Pd3InSn2 (C2/m, no. 12), gallium atom occupying an indium lattice site, 1 in 6
functional: SevenNet-0 (machine-learned potential)
substitution energy: 0.01 eV

LiCd2InTe4 (I-42m, no. 121), magnesium atom occupying an indium lattice site, 1 in 4
functional: PBEsol
substitution energy: -0.07 eV

VRuCoGa (P4mm, no. 99), (110)-oriented surface, 4.2 Å film
functional: rev-vdW-DF2
workfunction: 5.04 eV

Ca2NiAuN (P4/mmm, no. 123), neutral gold on the nickel site, 30-atom cell
functional: PBEsol
N(E) within ~0.4 eV of E_F: 0.481 states/eV per atom

Ta4Pd (Fmmm, no. 69), (010)-oriented surface, 9.0 Å film
functional: r²SCAN
surface energy per unit area: 2.42 J/m²

Ca8Sb5P (I-4), neutral Sb interstitial, 28-atom cell, from the pure elements
functional: PET-MAD-S 1.6 (machine-learned potential)
formation energy: 0.57 eV

Y5Co2Cu (Fmmm), neutral B interstitial, 32-atom cell, from the pure elements
functional: LDA
remark: doubtful: it includes the strain energy of another functional's geometry
formation energy: -0.07 eV

SrPd4Bi2, (001) thin film, about 11 Å thick (on the ordered crystal's own axes), with Sb for the outermost Bi
functional: r²SCAN
workfunction: 3.91 eV

Y9Cu2Pd22Au3 (P1, no. 1), close pair
functional: MACE-MPA-0 (machine-learned potential)
pairwise interaction energy ΔE_int (positive = repulsive): 0.154 eV

In2B2PAs3 (Cm, no. 8), (010)-oriented surface, 9.3 Å film
functional: HSE12s
calculated minimum direct band gap: 1.025 eV

Pd2AsTe (P-6m2, no. 187), (11-20)-oriented surface, 9.9 Å film
functional: PBEsol
remark: doubtful
N(E) within ~0.2 eV of E_F: 0.506 states/eV per atom

Mn12W2CrFe (Imm2, no. 44)
functional: PBEsol
enthalpy of mixing ΔH_mix from the Amm2 end members Mn6WFe and Mn6WCr: 2.656 meV atom⁻¹
Hill-averaged Poisson ratio: 0.325
polycrystalline longitudinal elastic wave velocity v_l: 6.135 km s⁻¹
S-wave velocity of the polycrystalline material: 3.121 km s⁻¹
Θ_D (elastic): 463.0 K

Ca3PtZn3 (P-1, no. 2)
functional: HSE06
N(E) within ~0.4 eV of E_F: 0.487 states/eV per atom

CdCl2-type nickel dioxide, ultrathin sheet, 1 layer
functional: HSE06+D3
calculated band-gap energy: 3.17 eV

LiCeSn2 (Cmcm, no. 63)
functional: HSE06
N(E) within ~0.2 eV of E_F: 0.235 states/eV per atom
spin polarization around the Fermi energy: 3.22 %
max. atomic spin moment m_s: 1.013 μ_B

Al5As3Sb2 (Cm, no. 8), bismuth atom occupying an antimony lattice site (site 1 of 2), 1 in 6
functional: PET-MAD-S 1.6 (machine-learned potential)
substitution energy: 0.63 eV

Ti4AlCN2 (P63/mmc), P substituting for N, 8.33% P
functional: PBEsol
N(E) within ~0.4 eV of E_F: 0.405 states/eV per atom

GaAlAsSb (R3m, no. 160), (11-20)-oriented surface, 6.3 Å film
functional: LDA
remark: doubtful: it includes the strain energy of another functional's geometry
surface energy per unit area: 0.75 J/m²

Ta2RuCoSi2 (R-3m), (11-20) surface, 5.9 Å film
functional: HSE06
N(E) within ~0.2 eV of E_F: 0.535 states/eV per atom

ScTi2Fe3 (P4/mmm, no. 123)
functional: PBEsol
enthalpy of formation: -0.35 eV per atom

Rb2LaBiS4 (P2/m, no. 10), strontium atom occupying a lanthanum lattice site, 1 in 4
functional: LDA
calculated maximum gap around the Fermi energy: 1.835 eV
calculated energy gap between occupied and unoccupied states: 0.000 eV

Au4Ga3Sb3 (P3m1, no. 156)
functional: AM05
N(E) within ~0.4 eV of E_F: 0.361 states/eV per atom

EuPd3 (Pm-3m, no. 221), (111)-oriented surface, 7.1 Å film
functional: HSEsol
workfunction: 3.67 eV

Sc2RuCo (Fm-3m, no. 225), (110)-oriented surface, 6.6 Å film
functional: PBEsol
N(E) within ~0.2 eV of E_F: 1.257 states/eV per atom

Sr3ZrAl2O9 (P-3m1, no. 164), tin atom occupying an aluminum lattice site, 1 in 4
functional: r²SCAN
lattice parameter a: 5.587 Å
lattice constant c: 6.878 Å
doped-site bond distance d_avg, averaged over the 6 nearest neighbours: 2.029 Å
volumetric strain based on volume per atom: 3.478 %

In4PAsSb2 (P3m1, no. 156), (11-20)-oriented surface, 11.0 Å film
functional: r²SCAN
EA: 3.98 eV

Sn2SiGe5C2 (Cm, no. 8)
functional: BLYP
remark: doubtful: it includes the strain energy of another functional's geometry
enthalpy of mixing ΔH_mix from the Cm end members SnSi3C and SnGe3C: 20.64 meV atom⁻¹

LaPd8Cu4 (C2/m), neutral Pd interstitial, 26-atom cell, from the pure elements
functional: rev-vdW-DF2
remark: doubtful: it includes the strain energy of another functional's geometry
formation energy: 2.64 eV

TiNbPd14 (Cmmm, no. 65)
functional: N12
remark: doubtful
N(E) within ~0.4 eV of E_F: 0.744 states/eV per atom

strontium metavanadate (C2/m, no. 12), potassium atom occupying a strontium lattice site, 1 in 6
functional: PBEsol
substitution energy: 4.91 eV

Ti3Mo4RuN8 (Cm, no. 8), neutral molybdenum vacancy (site 2 of 4), 32-atom cell
functional: AM05
N(E) within ~0.4 eV of E_F: 0.419 states/eV per atom

RhCo3Pt (R3m, no. 160), (11-20)-oriented surface, 3.9 Å film
functional: r²SCAN
net magnetization: 1.55 μB per atom